| Formula | Case | Method | Remark | Result |
|---|---|---|---|---|
| (101) surface of α-cristobalite SiO2 with a single-silanol density of 4.9 nm⁻² | C atom (in a molecule with no bond to the surface; bonded to 3 H and C; one of 3 alike) of intact adsorbed PEt3, coverage 0.61 per nm² | r²SCAN on r²SCAN+rVV10 geometries | - | Bader atomic charge q(C) in the electronic ground state 0.07 e; C Bader charge (core-hole state, incl. hole charge) -1.07 e; extra electrons in the adsorbate's Bader volumes with the core hole relative to the ground state (overestimate of charge transfer) 0.07; spread of the C 1s initial-state shifts across like atoms (highest minus lowest) 0.10 eV |
| initially bare cubic TaN(100), after replacing 10.4 N per nm² by 2 O each | 0.77 nm² cell | r²SCAN+rVV10 | a rebuilt layer, which a real surface needn't reach; r2SCAN+rVV10's magnetism here may be an artefact; the slab may be too thin; the starting surface has a lower form | total number of ruptured back bonds in the cell 7 |